| Formula | Space group | Case | Method | Cell volume per atom [Å³ per atom] |
|---|---|---|---|---|
| B2 InPd | - | +0.75% uniaxial strain parallel to [111] | MACE-MPA-0 (machine-learned potential) | 17.9 |
| AgPdZrMg | No. 216 | - | LDA | 17.1 |
| MgScCu | P-62m | - | PBEsol | 18.2 |
| Rb₂HOCl | No. 11 | - | PBEsol | 23.5 |